Calculated properties

crystal & space group & system & method & remark & result \\
\hline
ordered Sn$_{1.5}$Ge$_{1.5}$N$_{4}$ & P$\bar{6}$, #174 & under uniaxial strain of +1% in the [1$\bar{1}$00] direction & PBEsol & - & energy difference ΔE with respect to the unstrained lattice 0.481 meV/atom; σ$_{uniaxial}$ (tensile > 0) 1.232 GPa \\
Ni$_{2}$PdPtSi$_{4}$ & Pm, #6 & (010)-plane biaxial strain: +2.4%, cell clamped out of plane & PBEsol & doubtful & energy difference ΔE with respect to the unstrained lattice 17.55 meV/atom \\